Calculated properties

crystal; symmetry; system; functional; remark; result; measured
arsenopyrite (FeAsS); -; (100)-plane biaxial strain: -2%; optB88-vdW; -; calculated band gap 0.82 eV; unstrained FeAsS (P21/c): band gap 0.78 eV
strontium hafnium manganese oxide Sr2HfMnO6; P4/mmm, no. 123; under 20 GPa; DFT (PBE); not the ground state; net magnetization 0.30 μB per atom; -
Pb3HgS3Se; Pm, no. 6; -; DFT (PBE); -; atomic volume 32.2 Å^3/atom; -
Al6ScInN8; R-3m; -; SevenNet-0+D3(BJ) (machine-learned potential); -; "Hill shear modulus 137.3 GPa; polycrystalline Young's modulus (Hill) 341.4 GPa; C11 427.8 GPa; C12 142.6 GPa; C13 82.29 GPa; C33 527.3 GPa"; -
palladium nickel silicide PdNiSi2; Pmn21, no. 31; -; r2SCAN+rVV10; -; atomic volume 13.3 Å^3/atom; -
MnFeCo2Ni4 intermetallic; Pmm2, no. 25; [001] axis strained uniaxially by +2.4%; MACE-MPA-0 (machine-learned potential); -; "elastic strain energy 3.548 meV/atom; uniaxial normal stress (compression negative) 4.302 GPa"; -
platinum nickel silicide Pt3NiSi4; R3, no. 146; -; DFT (LDA); doubtful: it includes the strain energy of another functional's geometry; ΔEf -0.43 eV atom⁻¹; -
barium copper phosphide BaCuP; P63/mmc, no. 194; [0001] axis strained uniaxially by +1%; DFT (LDA); -; "average DOS within approximately ±0.2 eV of the Fermi level 0.242 states/eV per atom; elastic strain energy 0.641 meV/atom; uniaxial normal stress (compression negative) 0.871 GPa"; -